LAK predicts that Y2AgMg [Fm-3m] has a density of states within about 0.4 eV of the Fermi level of 0.880 states/eV per atom.
SevenNet-0 (machine-learned potential) predicts that Fe3CuBi4Te4 [Pm] (remark: not the ground state; doubtful: it relaxed to a cell whose proportions differ from the given one's by over 8%) has a volume of 32.1 Å³/atom.
vdW-DF3-opt2 gives Zn3Ni [I4/mmm] a density of states within about 0.4 eV of the Fermi level of 0.299 states/eV per atom.
GGA-PBEsol predicts that HfNbPt2Si2 [Pmn21] has a volume of 15.3 Å³/atom.
HSE predicts that KNbO3 [P4mm] has a median energy of the optical transitions of 8.697 eV.
GGA-PBEsol predicts that InZnAsSe [R3m] has a formation energy of -0.38 eV/atom.
GGA-PBEsol gives InSnCu2 [P-6m2] (1 + 1 superlattice) a density of states within about 0.4 eV of the Fermi level of 0.343 states/eV per atom, a shear modulus (Hill average) of 33.55 GPa, a Young's modulus (Hill average) of 89.72 GPa, a highest zone-centre vibration of the computed cell of 229.1 cm⁻¹, a Poisson's ratio (Hill average) of 0.337 and a longitudinal speed of sound in a polycrystal of 4.067 km/s.
GGA-PBEsol gives LaAuInGa2 [Imm2] a formation energy of -0.63 eV/atom.